In$_2$Cs$_3$Cl$_9$ [R-3c] | DD-RSH-CAM with spin-orbit coupling | calculated difference between the lowest direct and fundamental band gaps (E$_{dir}$ − E$_g$) in DD-RSH-CAM 0.00 eV
Pt$_6$ScSb [P4/mmm] | r2SCAN | E$_{form}$ -0.66 eV/atom
CoHfSi [Pnma] | r2SCAN | average formation energy E$_f$ for a vacancy set 2.60 eV
Hf4RuCu [F-43m] | r2SCAN | ρ 12.82 g/cm3 | formation energy with respect to competing phases 78 meV atom⁻¹ | cohesive energy E$_c$ 6.23 eV/atom | total density of states (TDOS) at E$_F$ 0.91 per eV per atom